{"compound": "low-density amorphous InGaZnO₄ (5.53 g/cm³)", "system": "Ga atom (bonded to 4 O; 3.27 Å from the defect) at an O vacancy holding one H (charge -1; as H on metal; the missing O was bonded to 1 Ga and 3 Zn; nearest metals Zn at 2.0 Å, Ga at 2.2 Å, Zn at 2.5 Å, Zn at 2.5 Å and Zn at 2.7 Å)", "method": "LAK on r²SCAN geometries", "remark": "such values missed their lab check; a learned potential made the glass; it may ionize in a larger cell; metals trap two of the electrons, and in HSE06 such forms are almost never as stable as charge +1", "quadrupole coupling C_Q of ⁷¹Ga [MHz]": 6.8}